First-principles data

We ran DFT (r2SCAN) on CoPt$_2$Zn [P4/mmm, #123] and found that its number of electrons in occupied 3d states per Co atom is 7.6, its Co 3d-band center vs. E$_F$ (occupied states) is -2.74 eV, its number of electrons in occupied 5d states per Pt atom is 9.2, its Pt 5d-band center vs. E$_F$ (occupied states) is -3.55 eV, its number of electrons in occupied 3d states per Zn atom is 10 and its Zn 3d-band center vs. E$_F$ (occupied states) is -7.44 eV.
When BiO$_6$Rh$_3$ [Cmmm, #65] is calculated with DFT (r2SCAN), the number of electrons in occupied 2p states per O atom is 4.9 and the O 2p-band center vs. E$_F$ (occupied states) is -5.08 eV.